Compound; Symmetry; System; Theory; Average lateral strain [%]
In2AsSb; P3m1; +1.5% uniaxial strain along [0001]; PBE; -0.303
ErSi2; P6/mmm; +1% uniaxial strain along [0001]; PBEsol; -0.060
Ca2ZnN2; I4/mmm; +1.2% uniaxial strain along [110]; PBE; -0.218
HfNb2V3N6; P3m1, no. 156; under uniaxial strain of +1% in the [11-20] direction; PBE; -0.225